{"compound": "PdGeF6", "space_group": "P-31c, No. 163", "system": "at 300 kelvin", "method": "r2SCAN", "cubic forces at classical thermal displacements percent of harmonic": 17, "four phonon percent of heat carrying phonons scattering": 13, "tunnelling percent of conductivity": 5}
{"compound": "BaAgB3S6", "space_group": "Cc", "method": "r2SCAN", "elastic constant (C46) [GPa]": 2.5}
{"compound": "CaY2Te4", "space_group": "Imma, No. 74", "system": "at 300 kelvin", "method": "r2SCAN+rVV10", "lattice thermal conductivity [W/(m K)]": 3.5, "isotopically pure lattice thermal conductivity [W/(m K)]": 3.6, "lattice thermal conductivity in 100 nm grains [W/(m K)]": 2.2, "lattice thermal diffusivity [mm²/s]": 3.0, "isochoric heat capacity [MJ/(m³ K)]": 1.18, "heat capacity weighted anharmonic linewidth percent of frequency": 1.1}
{"compound": "lanarkite (Pb2O(SO4))", "system": "electron transport", "method": "HSE06+SOC", "Seebeck coefficient at 900 K (doping 1e+18 per cm³) [μV/K]": -606, "Seebeck coefficient at 900 K (doping 1e+19 per cm³) [μV/K]": -409, "Seebeck coefficient at 900 K (doping 1e+20 per cm³) [μV/K]": -219, "Seebeck coefficient at 900 K (doping 1e+21 per cm³) [μV/K]": -73}